Computed values

Calculations on wurtzite cadmium(II) sulfide (P6₃mc) (uniaxial strain ∥ [1-100]: +1%, transverse dimensions constant) with DFT-r2SCAN yield an electron band mass of 0.15 mₑ. In the lab, unstrained CdS (wurtzite, P63mc) shows an electron mass of 0.208 m_e.
Calculations on monoclinic PdPtB (P2/m) ((001) in-plane biaxial strain of +2.25%, no out-of-plane cell relaxation) with OFR2 yield an electronic DOS in a window of about ±0.2 eV centered on the Fermi energy of 0.296 states/eV per atom.